Simulation summary

Ge$_{2}$ZrTiO$_{8}$ [C222, orthorhombic] | SevenNet-l3i5 (machine-learned potential) | ΔE$_{f}$: -2.30 eV/atom
BiSbTe3 [P21/m], sheet, 2 layers | DFT-PBEsol | CBM depth below vacuum: 4.44 eV